Simulation summary

| Crystal | Case | Method | Remark | Nuclear quadrupole coupling constant C_Q of ¹⁷O [MHz] |
|---|---|---|---|---|
| low-density amorphous InGaZnO4 (5.24 g/cm³) | O atom (bonded to 1 In, 2 Ga and 1 Zn; 3.98 Å from the defect) at an O vacancy (charge 0; the missing O was bonded to 2 In and 2 Zn; nearest metals In at 1.8 Å, In at 2.2 Å, Zn at 2.5 Å and Zn at 2.6 Å) | LAK on r²SCAN geometries | such values missed their lab check; a learned potential made the glass | -2.21 |